Pd_4 on TiN(111) with the next N plane completely substituted by NH groups (most stable cluster geometry obtained, surface reaction not included) was studied in RPBE (remark: the same calculation in r2SCAN+rVV10 missed its lab check; this method wrongly makes the bulk metal magnetic; an idealized termination), where its excess energy per atom relative to the bulk metal equals 1.54 eV.